DFT results

GeSi<sub>2</sub>N<sub>4</sub> (Pm), applied [010]–[100] shear of +4.5%
functional: GFN1-xTB (tight binding)
mean electron effective mass: 0.87 electron masses

Hf<sub>2</sub>MoN<sub>3</sub> (P-3m1), lattice fixed to that of Ti<sub>2</sub>MoN<sub>3</sub>
functional: PBE
density of states within about 0.2 eV of the Fermi level: 0.372 states/eV per atom

BSb, sheet
functional: HSEsol
electron affinity: 4.20 eV

LiMoS<sub>2</sub> (R-3m)
functional: PET-OMAD-S (machine-learned potential)
shear modulus (Hill average): 41.44 GPa
Young's modulus (Hill average): 106.2 GPa
elastic constant C11: 144.2 GPa
elastic constant C12: 38.39 GPa
elastic constant C13: 59.49 GPa
elastic constant C33: 128.0 GPa

Mg<sub>7</sub>ZnO<sub>8</sub> (P2/m)
functional: PBE
mean electron effective mass: 0.34 electron masses

KNiCrF6 (Imma)
functional: PBE+U
formation energy: -2.85 eV per atom

HfSnS<sub>2</sub>Se<sub>2</sub> (P3m1)
functional: PBE+D3(BJ)
volume: 23.7 Å³ per atom

WS2, sheet
functional: vdW-DF-C09
remark: doubtful
work function: 5.65 eV